First-principles data

According to r2SCAN, the (001) face of orthorhombic Be1 Co1 Re1 (Imma) has a workfunction of 4.7 eV.
At the r2SCAN level, cuprite Cu2O (remark: the crystal is unstable) shows a reaction energy for O2 evolution of 2.92 eV per molecule.
According to r²SCAN+U, triclinic Cu5 O10 V2 (P-1) has a maximum local magnetic moment of 0.68 μ_B, a spontaneous magnetization of 0.00 T and an E(lowest non-FM order) − E(FM) of -20 meV per magnetic atom.
At the r²SCAN+DMFT at 600 K with a fixed double counting, paramagnetic level, Fe3Ir13 (Im-3m) (double counting: fixed, bands: r2scan, kelvin: 600) shows a paramagnetic DMFT band gap of 0.0 eV, a DMFT mass renormalization of 1.41, an electronic specific heat coefficient γ per formula unit from dynamical mean-field theory of 56.6 mJ/(mol K²), a maximum persistent local magnetic moment along one axis in the paramagnetic state (DMFT) of 0.91 μ_B and a largest single-axis instantaneous local moment from dynamical mean-field theory of 2.05 μ_B.
According to r2SCAN, orthorhombic N1 Nb2 O5 Y1 (Pnma) has a formation energy from the elements of -2.9 eV per atom.
At the r2SCAN level, the (100) surface of Sc3ZnN (Imma) shows a workfunction of 2.6 eV.
According to r²SCAN+rVV10, hexagonal Mg1 Tm1 Zn1 (P-62m) has a formation energy from the elements of -0.3 eV per atom.
According to r2SCAN, hexagonal P1 Pt1 Th1 (P-6m2) has a formation energy from the elements of -1.5 eV per atom.
At the r2SCAN level, tetragonal B2 Nb2 Os1 (P4/mnc) shows a net magnetization of 0.0 μB per atom.
According to PBEsol, the (110) surface of Co2MnSn (Fm-3m) has a workfunction of 4.6 eV.
At the r2SCAN level, monoclinic Ge1 In2 Mg1 N4 (Pc) shows a formation energy from the elements of -0.4 eV per atom.
According to derived from the RPA on the spins' coupling (on r²SCAN+U's orbitals), monoclinic Fe2 Li1 Na1 O12 Sn4 (C2) has an EFM − E_AFM for the lowest antiparallel configuration (RPA) of 8.7 meV per magnetic atom.